- Ba<sub>2</sub>Sc<sub>2</sub>O<sub>5</sub> (Pbam): r2SCAN meta-GGA median ħω of optical transitions 8.549 eV
- BaSrLaTaO<sub>6</sub> (Cm): rMS-RPBEl median ħω of optical transitions 8.272 eV
- Na4Y2ScInS8 (C2/m), +3% biaxial strain in the (100) plane: r2SCAN meta-GGA median ħω of optical transitions 6.088 eV, strain energy E<sub>s</sub> 11.95 meV atom⁻¹, average in-plane stress (tensile positive) 2.812 GPa
- Ca<sub>5</sub>Bi<sub>2</sub>O<sub>2</sub> (P4/mmm), +1.2% (001) biaxial strain: SOGGA11 median ħω of optical transitions 3.803 eV, strain energy E<sub>s</sub> 1.655 meV atom⁻¹, average in-plane stress (tensile positive) 1.154 GPa